Computed values

Formula, Case, Theory, Smallest bond length d(C–O) [Å], Longest C–O bond length [Å], C(adsorbate)-N(surface) bond distance [Å], Height z (z = 0 at the top heavy atom of the adsorbate-free surface) [Å]
bare GaN(10-10), "C atom (bonded to 2 O, and to N of the surface) of intact adsorbed CO2, coverage 1.01 per nm²", r2SCAN+rVV10, 1.27, 1.29, 1.39, 1.1